PBE gives the (010) HfO$_{4}$W surface in Cmmm (13.9 Å slab) a calculated band gap of 0.00 eV.

PBE predicts that CHfN$_{2}$Ti$_{2}$ in Immm has a volume of 10.6 Å³ per atom.

PBEsol+D3(BJ) predicts that a neutral Mg vacancy defect (VMg) (site 2 of 2) in GeMg$_{2}$N$_{4}$Si in P2$_{1}$ (supercell of 32 atoms) has a net spin moment of the cell of 2 μB and a largest spin moment on one atom of 0.389 μB.

PBEsol predicts that AlCHfNb in P-3m1 (remark: doubtful: it includes the strain energy of another functional's geometry) has an energy of formation of -0.69 eV per atom.